Computed values

InY6Li [P-6m2, #187] / PBEsol / density of states within about 0.2 eV of the Fermi level 1.403 states/eV per atom
2H-SnS2 [P-3m1], +3% biaxial strain in the (0001) plane, other dimensions held / PET-OMAD-S+D3(BJ) (machine-learned potential) / lowest optical phonon at the zone centre (negative if imaginary) 197.1 cm⁻¹
MnFeNi6 [P4/mmm], +0.8% biaxial strain in the (001) plane / MEAM (force field) / volume 11.3 Å³ per atom
Li2NbOsO6 [R3], -2.4% biaxial strain in the (0001) plane / WC / density of states within about 0.2 eV of the Fermi level 0.414 states/eV per atom / spin polarisation near the Fermi level 42.29 % / largest spin moment on one atom 1.119 μB
Ba2ScTaO6 [P4/mmm], +1.5% uniaxial strain along [100] / SevenNet-l3i5 (machine-learned potential) / energy relative to the unstrained cell 2.401 meV/atom / uniaxial stress, positive in tension 3.477 GPa
ScBi2GaO6 [R3, #146], using the ScBi2AlO6 cell parameters / PBEsol (remark: doubtful) / hole mass (harmonic mean over directions) 4.114 m_e
ZnS (zinc sulfide) [P3m1, #156] / PBEsol / lattice constant a 3.787 Å / lattice constant c 43.35 Å / density 4.206 g/cm³ / mean distance to the nearest neighbour 2.320 Å / shortest distance from Zn to its first shell of neighbours 2.319 Å / longest distance from Zn to its first shell of neighbours 2.325 Å [experimental value: ZnS (α, P63mc): density = 3.98 g/cm³ (300 K)]
kyanite (Al2SiO5) / PBE / computed band gap 5.31 eV [experimental value: band gap = 9.4 eV (kyanite, 300 K, normal-incidence specular reflectance)]
α-quartz germanium dioxide [P3221, #154] / MACE-MPA-0 (machine-learned potential) / energy relative to the rutile structure -6.74 meV/atom
CsKCa2Sb2 [Pmmm] / LDA / formation energy -0.61 eV per atom
Si2GeSn [Pmm2, #25] / PBE / volume 24.7 Å³ per atom
cubic mercury telluride [F-43m, #216], +1.6% [110] uniaxial strain, lateral dimensions fixed / PBE / mean distance to the nearest neighbour 2.893 Å / shortest distance from Te to its first shell of neighbours 2.893 Å / longest distance from Te to its first shell of neighbours 2.902 Å
Sc3AuN [Pm-3m, #221] / PET-OMat-S (machine-learned potential) / volume 17.1 Å³ per atom
Co3Ni2Si10 [Immm], +3.6% shear strain between [001] and [100] / PBE (remark: doubtful: the average over energy may be far from the value at the Fermi level itself, and can even change the other way) / density of states within about 0.4 eV of the Fermi level 0.224 states/eV per atom
LiAuTaBr6 [R3, #146] / MS2 / density of states within about 0.2 eV of the Fermi level 0.642 states/eV per atom
H2MnFeO4 [Pmc21, #26], -1.5% axial strain in the [010] direction / PBEsol / density of states within about 0.4 eV of the Fermi level 0.405 states/eV per atom / spin polarisation near the Fermi level -52.27 % / largest spin moment on one atom 3.473 μB / energy relative to the unstrained cell 1.053 meV/atom / uniaxial stress, positive in tension -2.370 GPa
MnTe (manganese telluride) [P63/mmc, #194], (11-20) biaxial strain, ε = +0.5% / PBEsol / strain normal to the (11-20) plane -0.306 %
VTiSi2 [Cmmm] / PET-OMAD-S (machine-learned potential) / lowest optical phonon at the zone centre (negative if imaginary) 42.84 cm⁻¹
Hf2SSe3, 2D slab / PBE+D3(BJ) / ionization potential 5.56 eV
CoNiIn [P3m1, #156] / PBEsol / formation energy 0.10 eV per atom
BiScO3 (bismuth scandate) [P3m1, #156] / B3LYP / computed smallest direct gap 2.704 eV
Ag4Br3Cl [Pm-3m, #221] / PET-MAD-S 1.6 (machine-learned potential) (remark: without LO-TO splitting) / highest zone-center phonon frequency 134 cm⁻¹
Ga3Al3NAs5 [Pmm2, #25] / optB88-vdW (remark: doubtful: it includes the strain energy of another functional's geometry) / formation energy -0.38 eV per atom
VMoSSe3 [P3m1, #156] / PBE+D3(BJ) / net magnetic moment 0.15 μB per atom